First-principles data

Compound, Case, Method, Remark, In 3d core-level binding energy shift relative to the In average in the defect-free film [eV]
amorphous InZnO_x (In/Zn = 1/3), "In atom (with a share of the trapped electrons; neighbours O at 2.07, 2.12, 2.15 and 2.21 Å; nearest metal Zn at 2.84 Å; 2.03 Å from the defect) at an O vacancy (charge 0; the missing O was bonded to 2 In and 2 Zn; nearest metals Zn at 1.6 Å, In at 2.0 Å, Zn at 2.2 Å, In at 2.6 Å and Zn at 2.7 Å)", r²SCAN ΔSCF, not checked against measurements; a learned potential made the glass; it may ionize in a larger cell, -0.35